Calculated properties

Q: What does r2SCAN+rVV10 give for a top In atom (originally bonded to 5 O) carrying 3 Cl and 2 NH3 (the surface has 3 H on its O atoms) on bare (111) facet of bixbyite-structured In2O3 (1.78 nm² supercell)?
A: The Bader net atomic charge (NAC) of In is 1.80 e, the total ligand charge by Bader partitioning is -1.73 e, the displacement of the In atom away from the surface is 2.60 angstrom, the shortest surface bond of the In atom is 2.17 angstrom and the number of surface atoms still bonded to the In atom is 1.

Task: estimate the r2SCAN+rVV10 result for a top In atom (originally bonded to 6 F) carrying 2 HCOO (the surface has 2 F fewer) on InF3(01-12) (1.17 nm² cell) (remark: a state may be metastable).
Answer: Bader net atomic charge (NAC) of In 2.20 e, total ligand charge by Bader partitioning -1.31 e, displacement of the In atom away from the surface 0.02 angstrom, shortest surface bond of the In atom 2.06 angstrom and number of surface atoms still bonded to the In atom 4